With GGA-PBEsol, we obtain for Zr2PdZn (P4/mmm) a heat of formation of -0.45 eV/atom.
Calculations on ordered Mg<sub>3</sub>Sb<sub>1.5</sub>As<sub>0.5</sub> (Cm) with PET-MAD-S 1.6 (machine-learned potential) yield a heat of formation of -0.55 eV/atom.
With r²SCAN+rVV10, we obtain for β-manganese pyrovanadate (remark: doubtful: it includes the strain energy of another functional's geometry) a heat of formation of -2.46 eV/atom.
Calculations on ZrSn<sub>3</sub>S<sub>8</sub> (P-3m1) with LDA (remark: doubtful: it includes the strain energy of another functional's geometry) yield a heat of formation of -0.74 eV/atom.